rock salt SrPo, Na atom occupying a Sr lattice site / the study of a defect (r2SCAN+rVV10, against HSE06's band edges, with one trapped carrier's self-interaction removed) / defect formation energy at mid-gap under the most favorable growth conditions -0.06 eV
Heusler MgPd$_2$In(110) / DFT (r2SCAN) / surface energy γ 1.11 J/m2
Er$_2$ScNi$_2$ in R$\bar{3}$, #148 / DFT (r2SCAN) (remark: 4f levels left out) / calculated bandgap energy 0.00 eV
CsIn$_3$Br$_4$ in Pmmn, #59 / r2SCAN+rVV10 / heat of formation -1.04 eV/atom